Ga7AlP6As2 (Cmm2), neutral Ga vacancy (site 5 of 5), 32-atom cell; DFT (PBEsol); calculated widest gap near the Fermi level: 1.140 eV; calculated gap between filled and empty levels: 0.000 eV